DFT results

hexagonal La(0001) on top of trigonal BaMg2P2(0001) | r2SCAN+rVV10 | shortest interatomic distance across the interface 3.09 Å | interface dipole (ID) 0.647 eV
Pmmn RuB2(110) on Fddd InOF(100) | r2SCAN+rVV10 | shortest interatomic distance across the interface 1.42 Å | interface dipole (ID) -0.302 eV
rhombohedral Ni3S2(10-11) on top of tetragonal Ba3In2O6(001) | r2SCAN+rVV10 | shortest interatomic distance across the interface 1.98 Å | interface dipole (ID) 1.72 eV
hexagonal Tc(10-11) on top of Nowotny–Juza LiZnN(110) | r2SCAN+rVV10 | shortest interatomic distance across the interface 1.96 Å | interface dipole (ID) 1.99 eV
3C-Ag(110) on top of skutterudite IrSb3(110) | r2SCAN+rVV10 | shortest interatomic distance across the interface 2.63 Å
3C-Ag(110) on top of cubic AlAs(110) | r2SCAN+rVV10 | shortest interatomic distance across the interface 2.56 Å | interface dipole (ID) -0.511 eV
tetragonal Ti2N(210) on top of rhombohedral CuAlO2(01-12) | r2SCAN+rVV10 | shortest interatomic distance across the interface 2.03 Å | interface dipole (ID) 0.232 eV
P6/mmm YSi2(10-10) on I4/mmm Bi2O2Se(103) | r2SCAN+rVV10 | shortest interatomic distance across the interface 1.65 Å | interface dipole (ID) 0.0617 eV
hexagonal Hf(0001) on top of antiferroelectric PbZrO3(100) | r2SCAN+rVV10 | shortest interatomic distance across the interface 2.07 Å | interface dipole (ID) 1.07 eV
body-centered cubic Na(110) on top of orthorhombic BaPdS2(010) | r2SCAN+rVV10 | shortest interatomic distance across the interface 2.69 Å | interface dipole (ID) -0.195 eV
Fm-3m YSb(100) on Pnnm In4Se3(010) | r2SCAN+rVV10 | shortest interatomic distance across the interface 2.97 Å | interface dipole (ID) -0.398 eV
3C-Ag(100) on top of cubic CoAl2O4(100) | r2SCAN+rVV10 | shortest interatomic distance across the interface 2.28 Å | interface dipole (ID) -1.37 eV
face-centered cubic Al(100) on top of tetragonal CdGeAs2(110) | r2SCAN+rVV10 | shortest interatomic distance across the interface 2.43 Å | interface dipole (ID) -0.198 eV
hexagonal MoP(10-10) on top of monoclinic HfO2(11-1) | r2SCAN+rVV10 | shortest interatomic distance across the interface 1.62 Å | interface dipole (ID) 0.892 eV
tetragonal TiAlN2(001) [rock salt (100)] on top of orthorhombic BaI2(100) | r2SCAN+rVV10 | shortest interatomic distance across the interface 2.98 Å | interface dipole (ID) -1.56 eV
C49 ZrSi2(021) on top of tetragonal Nd2O2Te(103) | r2SCAN+rVV10 | shortest interatomic distance across the interface 1.79 Å | interface dipole (ID) 1.46 eV
orthorhombic PtGe2(010) on top of monoclinic Al2O3(100) | r2SCAN+rVV10 | shortest interatomic distance across the interface 2.13 Å | interface dipole (ID) 1.51 eV
3C-Ag(110) on top of hexagonal InN(11-20) | r2SCAN+rVV10 | shortest interatomic distance across the interface 2.21 Å | interface dipole (ID) -0.539 eV
cubic RhSi(111) on top of orthorhombic Ca2SnO4(010) | r2SCAN+rVV10 | shortest interatomic distance across the interface 1.65 Å | interface dipole (ID) 0.134 eV
rock-salt NbN(100) on top of cubic ScPdSb(100) | r2SCAN+rVV10 | shortest interatomic distance across the interface 2.06 Å | interface dipole (ID) -0.799 eV
face-centered cubic Au(100) on top of NaCl-type NaI(100) | r2SCAN+rVV10 | shortest interatomic distance across the interface 3.01 Å | interface dipole (ID) 1.02 eV
orthorhombic Sr3GeO(010) on top of tetragonal Y2Ge2O7(001) | r2SCAN+rVV10 | shortest interatomic distance across the interface 2.13 Å
β-DyH2(111) on top of chalcopyrite AgGaTe2(101) | r2SCAN+rVV10 | shortest interatomic distance across the interface 2.73 Å | interface dipole (ID) -1.37 eV
body-centered cubic Ta(110) on top of orthorhombic YF3(111) | r2SCAN+rVV10 | shortest interatomic distance across the interface 2.10 Å | interface dipole (ID) 1.56 eV